First-principles data

Within HISS, CaBiO3 (R3) is found to have a calculated minimum direct band gap of 3.786 eV.

Within r²SCAN+rVV10, Ca2HgI4 (R-3m) is found to have an average electron effective mass of 0.82 m_e.

NaBiO2 (C2/c) was studied in PET-OMAD-S (machine-learned potential), where its orientation-averaged phonon thermal conductivity at room temperature equals 2.017 W m⁻¹ K⁻¹ and its directionally averaged lattice thermal conductivity at room temperature without isotope scattering equals 2.018 W m⁻¹ K⁻¹.

Within HSE06, Ga6Si5 (R-3c) (on the lattice of Al6Si5) is found to have a calculated minimum direct band gap of 0.708 eV.

Within SevenNet-l3i5+D3(BJ) (machine-learned potential), HgIn4As4Te (R3m) is found to have a bulk modulus B of 50 GPa.

Within SevenNet-0 (machine-learned potential), PdRuF6 (R-3) is found to have a C44 of 24.22 GPa, a Poisson's ratio νH in the Hill approximation of 0.171, an aggregate compressional wave velocity VP of 2.769 km s⁻¹, a transverse acoustic velocity vT in polycrystalline form of 1.744 km s⁻¹ and an elastic Debye temperature θD of 236.0 K.

Ba2Zn3CdO6 (C2) was studied in MACE-MPA-0 (machine-learned potential), where its heat of formation equals -1.83 eV per atom.

Na2H6GeO6 (R-3) was studied in SevenNet-l3i5 (machine-learned potential) (remark: doubtful: it relaxed to a cell whose proportions differ from the given one's by over 8%; without LO-TO splitting), where its top zone-centre optical mode equals 3431 cm-1.

LaMg (Imma) was studied in HSE06, where its calculated Eg equals 0.00 eV. As measured, LaMg (Pm-3m) has a band gap of 0 eV (a metal, no gap).

Within PBEsol, Na3Sr2CaAsSb2 (Amm2) is found to have an aggregate compressional wave velocity VP of 4.148 km s⁻¹, a transverse acoustic velocity vT in polycrystalline form of 2.521 km s⁻¹ and an elastic Debye temperature θD of 271.1 K.

Within HSE06, K3HCl2 (P-3m1) is found to have a calculated Eg of 4.66 eV.

Within r2SCAN, Sn2SiC (Cm) is found to have a calculated Eg of 0.00 eV.

Within r2SCAN, AuAgCl6 (P312) (+1.12% shear strain between [0001] and [1-100]) is found to have a strain energy per atom of 0.077 meV/atom and a shearing stress of 0.099 GPa.

Within MACE-MPA-0 (machine-learned potential), NbPt6Sn (P4/mmm) is found to have a Voigt–Reuss–Hill shear modulus of 60.44 GPa, a Hill-averaged Young's modulus of 165.5 GPa, a C11 of 301.5 GPa, a C12 of 175.6 GPa, a C13 of 169.8 GPa and a C33 of 271.8 GPa.

Within r2SCAN, Sn3Ge8Pb (P3m1) is found to have a calculated Eg of 0.00 eV.

Ni2As (P4/nmm) was studied in HSE06 (remark: doubtful: it includes the strain energy of another functional's geometry), where its heat of formation equals -0.25 eV per atom.

Within PBEsol, ordered ZrIn0.5Al0.5 (P4/mmm) is found to have an average DOS within approximately ±0.2 eV of the Fermi level of 0.689 states/eV per atom, a ⟨vF⟩ of 4.016 10⁵ m/s, a Voigt–Reuss–Hill shear modulus of 55.97 GPa, a Hill-averaged Young's modulus of 143.0 GPa, a C11 of 177.8 GPa and a C12 of 70.98 GPa.

Hf4AgGa (I422) was studied in PBEsol, where its C33 equals 169.6 GPa, its C44 equals 40.77 GPa, its direction-averaged ωp equals 2.624 eV, its ħω_p,ab equals 2.052 eV, its Drude plasma frequency for light polarized along c equals 3.499 eV and its orientationally averaged ρλ figure of merit equals 20.23 10⁻¹⁶ Ω m².

Ag2InCl3 (Immm) was studied in PBEsol, where its max. Γ phonon freq. (computed cell) equals 236.5 cm-1.

Within PBEsol, CdCuOS (P4/nmm) is found to have a wavenumber of the lowest-lying optical phonon at the Brillouin zone centre (negative if imaginary) of 26.61 cm-1.

Be2HgZn3Te6 (P3m1) was studied in MACE-MPA-0 (machine-learned potential), where its heat of formation equals -0.35 eV per atom.

Within SevenNet-0 (machine-learned potential), BaCaNi (P21/m) (-1% uniaxial strain along [100]) (remark: doubtful: it relaxed to a cell whose proportions differ from the given one's by over 8%) is found to have a wavenumber of the lowest-lying optical phonon at the Brillouin zone centre (negative if imaginary) of -67.47 cm-1.

Within r2SCAN, Ca4PBiBr2 (P2/m) (remark: without LO-TO splitting) is found to have a top zone-centre optical mode of 256 cm-1.

Within LDA, Sc2GeSe4 (R-3m) (remark: without LO-TO splitting) is found to have a top zone-centre optical mode of 288 cm-1.